crystal & space group & case & theory & remark & result \\
\hline
amorphous HfO₂ surface at a coverage of 6.7 OH per nm² & - & Cl atom (bonded to Si, and to Hf of the surface) of intact adsorbed SiCl4, at a coverage of 0.84/nm² & r2SCAN on r2SCAN+rVV10 geometries & one small patch, and a learned potential made the glass; at best metastable, as a reacted form is lower & ground-state Bader charge of Cl -0.72 e; Bader charge of Cl with the core hole (hole charge included) 0.00 e; Bader electrons gained by the adsorbate upon core-hole creation (overestimates the charge transfer) 0.17 \\
clean Cu(111) & - & Cl atom (in Cl3Si; bonded to Si; one of 2 alike) of reacted SiCl4 (split into Cl3Si (on Cu) and Cl (on Cu)), at a coverage of 1.14/nm² & r2SCAN on r2SCAN+rVV10 geometries & other products may be lower & ground-state Bader charge of Cl -0.74 e; Bader charge of Cl with the core hole (hole charge included) -0.05 e; Bader electrons gained by the adsorbate upon core-hole creation (overestimates the charge transfer) 0.63; max–min spread in initial-state Cl 2p3/2 chemical shifts among like atoms 0.13 eV \\
Mo & #229 & Cl–vacancy complex, Cl coordinated by 9 Mo & DFT-r2SCAN & - & Bader charge on Cl -0.80 e; QTAIM atomic basin volume of Cl 15.1 Å3 \\
amorphous InGaZnO₄ surface at a coverage of 6.9 OH per nm² & - & Cl atom (in Cl5Si2; bonded to Si; one of 5 alike) of reacted Si2Cl6 (split into Cl5Si2 (on O) and Cl (on Ga)), at a coverage of 0.86/nm² & r2SCAN on r2SCAN+rVV10 geometries & one small patch, and a learned potential made the glass; the surface is metastable, as it has a lower form; other products may be lower & ground-state Bader charge of Cl -0.73 e; Bader charge of Cl with the core hole (hole charge included) 0.03 e; Bader electrons gained by the adsorbate upon core-hole creation (overestimates the charge transfer) 0.13; max–min spread in initial-state Cl 2p3/2 chemical shifts among like atoms 0.31 eV \\